Simulation summary

[HSE06 hybrid DFT] ordered Ga0.125Al0.875N [Cm], Br on the N site (BrN), ordered alloy, Wyckoff position 4b coordinated by 3 Al and 1 Ga atoms at 1.90 Å on average: distance from the Br atom to its nearest neighbour, Al (charge +2) = 2.34 Å, displacement of the Br atom from the lattice site (charge +2) = 0.11 Å, distance from the Br atom to its nearest neighbour, Al (charge +1) = 2.34 Å, displacement of the Br atom from the lattice site (charge +1) = 0.15 Å, distance from the Br atom to its nearest neighbour, Al (charge 0) = 2.34 Å, displacement of the Br atom from the lattice site (charge 0) = 0.19 Å